DFT results

When orthorhombic Zr-Nb-W compound ZrNbW (space group Imma) is calculated with DFT (r2SCAN), the density is 10.55 g/cm³, the ⟨dNN⟩ is 2.877 Å, the unit-cell parameter a is 5.416 Å, the b-axis lattice constant is 5.525 Å, the c-axis lattice parameter is 7.739 Å and the average Nb-site bond length (6 nearest neighbors) is 2.745 Å.

When monoclinic C18H14N2O2Se2 (space group P21/c) is calculated with r²SCAN+D3(BJ), the density is 1.955 g/cm³, the ⟨dNN⟩ is 1.208 Å, the b-axis lattice constant is 10.11 Å, the c-axis lattice parameter is 18.95 Å, the interaxial angle β in the conventional cell is 90.77 deg and the average Se-site bond length (2 nearest neighbors) is 1.897 Å.

We ran DFT-PBEsol on tetragonal Zr-Cu-Al compound ZrCu4Al8 (space group I4/mmm) and found that its density is 4.973 g/cm³, its ⟨dNN⟩ is 2.584 Å, its unit-cell parameter a is 8.625 Å, its c-axis lattice parameter is 5.039 Å and its average Zr-site bond length (20 nearest neighbors) is 3.167 Å.

When tetragonal Rb5RhSO2 (space group P4/mmm) is calculated with DFT (r2SCAN), the density is 3.474 g/cm³, the ⟨dNN⟩ is 2.579 Å, the unit-cell parameter a is 5.550 Å, the c-axis lattice parameter is 9.225 Å and the average S-site bond length (12 nearest neighbors) is 3.742 Å.

When monoclinic Hf-Ti-W compound Hf5Ti3W6 (space group Pm) is calculated with DFT (r2SCAN), the density is 14.26 g/cm³, the ⟨dNN⟩ is 2.789 Å, the unit-cell parameter a is 7.287 Å, the b-axis lattice constant is 4.598 Å, the c-axis lattice parameter is 7.982 Å and the interaxial angle β in the conventional cell is 111.3 deg.

When cubic BaBi2O4 (barium bismuth oxide) (space group Fd-3m) is calculated with DFT (r2SCAN), the density is 7.491 g/cm³, the ⟨dNN⟩ is 2.437 Å, the unit-cell parameter a is 10.32 Å and the average Bi-site bond length (6 nearest neighbors) is 2.421 Å.

When orthorhombic Y2Cu3RhB4C2 (space group C222) is calculated with DFT (r2SCAN), the density is 6.384 g/cm³, the ⟨dNN⟩ is 1.886 Å, the unit-cell parameter a is 5.052 Å, the b-axis lattice constant is 10.97 Å, the c-axis lattice parameter is 5.056 Å and the average Cu-site bond length (4 nearest neighbors) is 2.206 Å.

When HfPd2O6 (space group P-31m) is calculated with hybrid DFT (HSE06), the density is 8.179 g/cm³, the ⟨dNN⟩ is 1.986 Å, the unit-cell parameter a is 5.048 Å, the c-axis lattice parameter is 4.482 Å and the average Hf-site bond length (6 nearest neighbors) is 2.089 Å.

We ran DFT-PBEsol on trigonal Co-Ni-Mn compound CoNi3Mn2 (space group P3m1) and found that its density is 9.225 g/cm³, its ⟨dNN⟩ is 2.415 Å, its unit-cell parameter a is 2.441 Å, its c-axis lattice parameter is 12.03 Å and its average Mn-site bond length (12 nearest neighbors) is 2.434 Å.

We ran r²SCAN+rVV10 on monoclinic C14H24CoN2O15P4 (space group C2/c) and found that its density is 1.908 g/cm³, its ⟨dNN⟩ is 1.172 Å and its interaxial angle β in the conventional cell is 90.72 deg.

When rhombohedral Nb-Ni-Co compound Nb2NiCo3 (space group R-3m) is calculated with DFT (r2SCAN), the density is 9.367 g/cm³, the ⟨dNN⟩ is 2.485 Å, the unit-cell parameter a is 4.748 Å, the c-axis lattice parameter is 11.48 Å and the average Ni-site bond length (6 nearest neighbors) is 2.353 Å.

We ran DFT-PBEsol on tetragonal LaPdSb2 (lanthanum palladium antimonide) (space group P4/nmm) and found that its density is 8.169 g/cm³, its ⟨dNN⟩ is 2.960 Å, its unit-cell parameter a is 4.476 Å, its c-axis lattice parameter is 9.920 Å and its average La-site bond length (12 nearest neighbors) is 3.331 Å.

We ran DFT (r2SCAN) on antiperovskite Ba3SnO (space group Pm-3m) (+3% equibiaxial strain in (001)) and found that its density is 5.328 g/cm³, its ⟨dNN⟩ is 2.979 Å, its shortest O nearest-neighbour distance is 2.687 Å, its longest center-to-vertex distance in the O coordination polyhedron is 2.815 Å and its lattice strain Δd/d0 of the (001) planes is -1.693 %.

We ran hybrid DFT (HSE06) on Ir4Sb4TeS3 (space group R3) and found that its density is 10.62 g/cm³, its ⟨dNN⟩ is 2.505 Å, its unit-cell parameter a is 8.748 Å, its c-axis lattice parameter is 10.48 Å and its average Sb-site bond length (4 nearest neighbors) is 2.592 Å.

When Sr4Hg5La (space group P4/mmm) is calculated with DFT (r2SCAN), the density is 8.025 g/cm³, the ⟨dNN⟩ is 3.406 Å, the unit-cell parameter a is 3.952 Å, the c-axis lattice parameter is 19.77 Å and the d_avg (Hg site to first-shell neighbours) is 3.540 Å.

When K3GaH2F4 (space group C2/m) is calculated with hybrid DFT (HSE06), the density is 2.698 g/cm³, the ⟨dNN⟩ is 2.096 Å, the unit-cell parameter a is 9.878 Å, the b-axis lattice constant is 6.423 Å, the c-axis lattice parameter is 6.321 Å and the interaxial angle β in the conventional cell is 125.6 deg.

When orthorhombic Nb-V compound NbV5 (space group Cmmm) is calculated with DFT-PBEsol, the density is 6.993 g/cm³, the ⟨dNN⟩ is 2.531 Å, the unit-cell parameter a is 4.266 Å, the b-axis lattice constant is 12.83 Å, the c-axis lattice parameter is 3.015 Å and the average Nb-site bond length (14 nearest neighbors) is 2.822 Å.

We ran DFT (r2SCAN) on monoclinic Ru-Ga compound Ru7Ga3 (space group C2/m) and found that its density is 11.09 g/cm³, its unit-cell parameter a is 12.51 Å, its b-axis lattice constant is 4.342 Å, its c-axis lattice parameter is 5.212 Å, its interaxial angle β in the conventional cell is 104.1 deg and its average Ru-site bond length (12 nearest neighbors) is 2.734 Å.

We ran DFT-PBEsol on tetragonal La2In2Ge2O (space group I4/mmm) and found that its density is 6.884 g/cm³, its ⟨dNN⟩ is 2.574 Å, its unit-cell parameter a is 4.581 Å, its c-axis lattice parameter is 15.37 Å and its average In-site bond length (2 nearest neighbors) is 2.291 Å.

When LaScP2 (space group R-3m) is calculated with DFT (r2SCAN), the density is 4.409 g/cm³, the ⟨dNN⟩ is 2.800 Å, the unit-cell parameter a is 4.038 Å, the c-axis lattice parameter is 19.67 Å and the average Sc-site bond length (6 nearest neighbors) is 2.746 Å.

We ran DFT (r2SCAN) on rhombohedral TlLi2BiCl6 (thallium lithium bismuth chloride) (space group R-3) and found that its density is 3.662 g/cm³, its ⟨dNN⟩ is 2.632 Å, its unit-cell parameter a is 6.611 Å and its average Li-site bond length (3 nearest neighbors) is 2.548 Å.

When monoclinic GdTaS4 (gadolinium tantalum sulfide) (space group C2/c) is calculated with DFT-PBEsol, the density is 6.099 g/cm³, the ⟨dNN⟩ is 2.433 Å, the unit-cell parameter a is 7.772 Å, the b-axis lattice constant is 13.35 Å, the c-axis lattice parameter is 6.068 Å and the interaxial angle β in the conventional cell is 126.2 deg.

We ran hybrid DFT (HSE06) on Li2SrGeS3Se (space group Cm) and found that its density is 3.322 g/cm³, its ⟨dNN⟩ is 2.395 Å, its unit-cell parameter a is 7.957 Å, its b-axis lattice constant is 9.280 Å, its c-axis lattice parameter is 6.142 Å and its interaxial angle β in the conventional cell is 129.6 deg.

When monoclinic RbCrS2 (rubidium chromium sulfide) (space group C2/c) is calculated with DFT (r2SCAN), the density is 2.995 g/cm³, the ⟨dNN⟩ is 2.548 Å, the unit-cell parameter a is 7.217 Å, the b-axis lattice constant is 11.69 Å, the c-axis lattice parameter is 5.768 Å and the interaxial angle β in the conventional cell is 113.2 deg.

When orthorhombic Y2Cu2Ge (yttrium copper germanide) (space group Cmmm) is calculated with DFT (r2SCAN), the density is 6.390 g/cm³, the ⟨dNN⟩ is 2.679 Å, the unit-cell parameter a is 4.148 Å, the b-axis lattice constant is 13.21 Å, the c-axis lattice parameter is 3.581 Å and the average Ge-site bond length (2 nearest neighbors) is 2.630 Å.

When orthorhombic Hf4Pt4BiSb3 (hafnium platinum bismuth antimonide) (space group Fmm2) is calculated with r²SCAN+D3(BJ), the density is 12.46 g/cm³, the ⟨dNN⟩ is 2.729 Å, the unit-cell parameter a is 6.389 Å, the b-axis lattice constant is 8.511 Å, the c-axis lattice parameter is 20.28 Å and the average Pt-site bond length (9 nearest neighbors) is 2.786 Å.

When hexagonal MgHg4S5 (magnesium mercury sulfide) (space group P63mc) is calculated with hybrid DFT (HSE06), the density is 6.455 g/cm³, the ⟨dNN⟩ is 2.532 Å, the unit-cell parameter a is 4.164 Å and the c-axis lattice parameter is 33.82 Å.

We ran DFT (r2SCAN) on Sc4SiGeS2 (space group Cmmm) and found that its density is 3.700 g/cm³, its ⟨dNN⟩ is 2.677 Å, its unit-cell parameter a is 7.603 Å, its b-axis lattice constant is 10.72 Å, its c-axis lattice parameter is 3.796 Å and its average Sc-site bond length (6 nearest neighbors) is 2.684 Å.

In experiments on Ru (P63/mmc), the density is 12.2 g/cm³ (hcp, 293 K) and a = 2.71, c = 4.28 Å (hexagonal). When Ru is calculated with DFT (r2SCAN), the density is 12.38 g/cm³, the ⟨dNN⟩ is 2.644 Å, the unit-cell parameter a is 2.709 Å, the c-axis lattice parameter is 4.265 Å and the average Ru-site bond length (12 nearest neighbors) is 2.677 Å.

We ran DFT-PBEsol on tetragonal TiRuNi2Ge2 (titanium ruthenium nickel germanide) (space group P4mm) and found that its density is 8.621 g/cm³, its ⟨dNN⟩ is 2.395 Å, its unit-cell parameter a is 3.544 Å, its c-axis lattice parameter is 6.310 Å and its average Ru-site bond length (9 nearest neighbors) is 2.733 Å.

When K3GaP2 (space group C2/c) is calculated with DFT (r2SCAN), the density is 1.874 g/cm³, the ⟨dNN⟩ is 2.721 Å, the unit-cell parameter a is 13.25 Å, the b-axis lattice constant is 8.760 Å, the c-axis lattice parameter is 7.921 Å and the interaxial angle β in the conventional cell is 106.3 deg.

When MgY2Ag (space group P4mm) is calculated with DFT (r2SCAN), the density is 5.014 g/cm³, the ⟨dNN⟩ is 3.097 Å, the unit-cell parameter a is 3.702 Å, the c-axis lattice parameter is 7.492 Å and the minimum pair distance r_min around Ag sites is 2.972 Å.